Calculated properties

formula	space group	method	remark	ΔEf [eV/atom]
Au3In2	#70	SevenNet-l3i5 (machine-learned potential)	-	-0.1
Zr4ZnSnC2	#187	PET-OMat-S (machine-learned potential)	-	-0.7
Hf3TiC2S2	#187	r²SCAN	-	-1.5
HfSe2	Pca21	BLYP	doubtful: it includes the strain energy of another functional's geometry	-1.2
Mo8Co	#139	r²SCAN	-	0.1
BeMg4Te5	#82	PBEsol	-	-0.7
Ge3Se4	#12	HSE06	doubtful: it includes the strain energy of another functional's geometry	-0.1
ZnGa2SiO6	#187	LDA	doubtful: it includes the strain energy of another functional's geometry	-2.1
Cu6Ge	#166	PBEsol	-	0.0
Cs2GeClBr5	#107	r²SCAN	-	-1.5
FeNi12Ag3	P4/mmm	r²SCAN	doubtful: it includes the strain energy of another functional's geometry	0.2
Sn7Si2C3	#8	OFR2	doubtful: it includes the strain energy of another functional's geometry	0.6
MgHg2Zn2S5	#20	PET-OMat-S (machine-learned potential)	-	-0.6
Ga3AlN3P	#46	PBEsol+D3(BJ)	doubtful: it includes the strain energy of another functional's geometry	-0.5
Pd6AlSb	#65	r²SCAN	-	-0.5
Ni3In2	P-3m1	MS2	doubtful: it includes the strain energy of another functional's geometry	0.0